Calculated properties

PBEsol run on NbCoSi (F-43m), +4.5% uniaxial strain along [111], other dimensions held (remark: doubtful) finished: static relative permittivity = 35
r2SCAN run on LiLa2CuO2Te2 (P-4m2) finished: static relative permittivity = 18
PBEsol run on zinc oxide (I4/m, no. 87) (remark: doubtful) finished: static relative permittivity = 8 [lab value: ZnO (P63mc): static permittivity 9 (300 K, bulk material)]
PBEsol run on NaSrInF6 (P312) finished: static relative permittivity = 7